Q: What does PBEsol give for rock-salt sodium fluoride [Fm3̄m] (under biaxial strain of -0.5% in the (001) plane)?
A: The lowest optical phonon frequency at Γ (imaginary shown as negative) is 237.0 1/cm.

Q: What does LDA give for trigonal RuIrAgMo [P3m1] (constrained to the RuIrAgCu lattice)?
A: The density of states within about 0.2 eV of the Fermi energy is 0.686 states/eV per atom and the average v_F is 5.159 10⁵ m/s.

Q: What does PBEsol give for tetragonal TiNbRu₂ [P4/mmm]?
A: The incompressibility is 245 GPa.

Q: What does PBEsol give for Sc2AlN3 [Immm]?
A: The mean atomic volume is 10 Å3/atom.